Computed values

CuPtNi2Al2 (Amm2, orthorhombic), -0.8% [001] uniaxial strain
functional: HSE06
density of states within about 0.2 eV of the Fermi energy: 0.284 states/eV per atom
E(ε) − E(0): 0.335 meV atom⁻¹
uniaxial stress (tension positive): -1.137 GPa

In2AsAl2P5 (I-4m2)
functional: rMGGAC
density of states within about 0.2 eV of the Fermi energy: 0.079 states/eV per atom

InGa3N3Sb (Cm, monoclinic), ε_biax = +2.4% in the (001) plane
functional: revTPSS
remark: doubtful
density of states within about 0.2 eV of the Fermi energy: 0.149 states/eV per atom

1T-niobium disulphide (P-3m1, trigonal)
functional: LDA (VWN)
density of states within about 0.2 eV of the Fermi energy: 0.609 states/eV per atom
Fermi velocity averaged over the Fermi surface: 4.432 10⁵ m/s